Computed values

Compound & Space group & Case & Method & Result \\
\hline
TiFeCoGa intermetallic & No. 216 & fixed TiFeCoAl cell & WC & calculated band-gap energy 0.00 eV \\
magnesium zinc telluride (MgZnTe2) & No. 122 & - & hybrid DFT (HSE06) & lowest ω_opt(Γ) (< 0 if imaginary) 57.33 1/cm \\
magnesium cadmium zinc telluride (MgCdZn3Te5) & No. 160 & - & SevenNet-0 (machine-learned potential) & lowest ω_opt(Γ) (< 0 if imaginary) 21.97 1/cm \\
Ca2Cl2S & No. 164 & - & r2SCAN+D3(BJ) & mean atomic volume 25.4 Å^3/atom \\
hafnium oxide (Hf3O) & No. 167 & - & DFT (r2SCAN) & mean atomic volume 17.1 Å^3/atom \\
VZrTaO6 & P42nm & on the lattice of VRuTaO6 & hybrid DFT (HSE06) & calculated band-gap energy 2.54 eV \\
barium aluminum niobium oxide (Ba2AlNbO6) & No. 225 & - & DFT (r2SCAN) & lowest ω_opt(Γ) (< 0 if imaginary) 139.5 1/cm; ε∞ (isotropic average) 4.531; static refractive index n(0) averaged over directions 2.128; birefringence (ne − no) 0.000 \\
AlAsBa2O6 & No. 225 & - & SevenNet-0 (machine-learned potential) & vL (polycrystal) 5.884 km/s; vt (polycrystal) 2.699 km/s; Debye temperature derived from elastic moduli 390.7 K \\